Within r2SCAN+rVV10 with HSE06 band edges, the Fm-3m Rb2PbCl6(111)/R-3m GeSb2Te4(0001) interface is found to have a valence offset (film less substrate) of -2.33 eV. Within r2SCAN+rVV10 with HSE06 band edges, the Pca2_1 HfO2(100)/Pca2_1 ZrO2(100) interface is found to have a valence offset (film less substrate) of -0.10 eV and a conduction offset (film less substrate) of 0.44 eV. Within r2SCAN+rVV10 with HSE06 band edges, the R-3m Ca2Pt3O8(0001)/Pm-3m RbMnF3(111) interface is found to have a valence offset (film less substrate) of 1.00 eV and a conduction offset (film less substrate) of -1.53 eV. Within r2SCAN+rVV10 with HSE06 band edges, the C2/m Al2O3(100)/F-43m InSb(100) interface is found to have a valence offset (film less substrate) of -4.32 eV and a conduction offset (film less substrate) of 2.23 eV. the P-3m1 PtS2(0001)/F-43m BAs(111)B interface was studied in r2SCAN+rVV10 with HSE06 band edges, where its valence offset (film less substrate) equals -0.23 eV and its conduction offset (film less substrate) equals -0.78 eV. the R3m MoS2(0001)/Pnna BiNbO4(010) interface was studied in r2SCAN+rVV10 with HSE06 band edges, where its valence offset (film less substrate) equals 0.15 eV and its conduction offset (film less substrate) equals -2.58 eV. I-42d CuAlTe2(110) on I-42d CuGaTe2(110) was studied in r2SCAN+rVV10 with HSE06 band edges, where its valence offset (film less substrate) equals -0.29 eV. Fm-3m PbS(100) on I-42d CdSnP2(100) was studied in r2SCAN+rVV10 with HSE06 band edges, where its valence offset (film less substrate) equals 1.27 eV.